Calculated properties

Compound, Symmetry, Case, Functional, Remark, Result, experimental value
ordered Hf0.25Zr0.75O2, #25, +2% equibiaxial strain in (100), PET-OMat-S (machine-learned potential), -, mean atomic volume 11.8 Å3/atom, -
ordered Ge0.25Si0.75, #156, +1.2% equibiaxial strain in (0001), PBEsol, -, strain energy E_s 3.909 meV/atom; avg. in-plane stress (+ = tension) 2.472 GPa, -
SnTiPb2O6, #225, "uniaxial [110] strain of +2%, laterally clamped", MACE-MPA-0 (machine-learned potential), -, strain energy E_s 1.968 meV/atom; applied uniaxial stress (σ > 0 for tension) 3.120 GPa, -
GaAlSb2, P3m1, -, r2SCAN, -, theoretical density 4.833 g cm⁻³; avg. NN distance r_NN 2.665 Å; unit cell dimension a 4.344 Å; c-axis lattice parameter 28.62 Å; mean bond length between the Sb site and its 4 nearest neighbours 2.668 Å, -
ilmenite LN, -, -, PW91, doubtful: it includes the strain energy of another functional's geometry, ΔH_f -2.59 eV/atom, "LiNbO3 (hexagonal, R3c): formation enthalpy = -1365.2 kJ/mol (298 K)"
Ge3BiGaTe6, #160, +1.2% equibiaxial strain in (0001), vdW-DF-cx, "doubtful: the average over energy may be far from the value at the Fermi level itself, and can even change the other way", density of electronic states g(E) within roughly 0.4 eV on either side of the Fermi level 0.367 states/eV per atom, -
PtZrGe2, #31, "+3.6% (010) biaxial strain, out-of-plane dimension fixed", PBEsol, -, density of electronic states g(E) within roughly 0.2 eV on either side of the Fermi level 0.433 states/eV per atom; strain energy E_s 39.75 meV/atom; avg. in-plane stress (+ = tension) 9.566 GPa, -
Ni15Ti5B, #123, -, PBE, -, ΔH_f -0.38 eV/atom, -